First-principles data

r2SCAN run on monoclinic FeCoAs₂ (space group Cm, No. 8) finished: net magnetic moment μ = 0.00 μ_B/atom
r2SCAN+rVV10 run on trigonal MnSb₂Se₅ (space group P3, No. 143) (remark: the magnetic order is undecided) finished: net magnetic moment μ = 0.37 μ_B/atom
r2SCAN run on triclinic CuPt₂ScO₆ (space group P1̄, No. 2) (remark: the magnetic order is undecided) finished: net magnetic moment μ = 0.05 μ_B/atom
r2SCAN+rVV10 run on monoclinic CdGaTe₂I (space group Cm, No. 8) finished: net magnetic moment μ = 0.00 μ_B/atom
r2SCAN+rVV10 run on monoclinic Nb₂VTe₄ (space group P2₁/m, No. 11) finished: net magnetic moment μ = 0.00 μ_B/atom
r2SCAN+rVV10 run on monoclinic IrWSe₅ (space group P2₁/m, No. 11) finished: net magnetic moment μ = 0.00 μ_B/atom
r2SCANh run on hexagonal Rb₂Ba₅MgFe₄W₂O₁₉ (space group P6₃mc, No. 186) (remark: the magnetic order is undecided) finished: net magnetic moment μ = 0.00 μ_B/atom
r2SCAN+rVV10 run on rhombohedral BiScTe₃ (space group R3m, No. 160) finished: net magnetic moment μ = 0.00 μ_B/atom
r2SCAN run on KLi3Ti2F12 (space group P312) finished: net magnetic moment μ = 0.00 μ_B/atom
r2SCAN run on triclinic BaGeO₂ (space group P1̄, No. 2) finished: net magnetic moment μ = 0.00 μ_B/atom
r2SCAN+rVV10 run on AgGaPo2 (space group P3m1) finished: net magnetic moment μ = 0.00 μ_B/atom
r2SCAN+rVV10 run on MoSbO5 (space group P21/c) (remark: the magnetic order is undecided) finished: net magnetic moment μ = 0.13 μ_B/atom